Q: What does HSE06 hybrid DFT give for an interstitial O2 molecule in amorphous In-Ga-Zn oxide (In:Ga:Zn = 1:4:1) (mean over sites beside voids) (remark: a learned potential made the glass; not checked against measurements, and a related check on crystals missed)?
A: The effective U parameter (correlation energy) is 0.13 eV.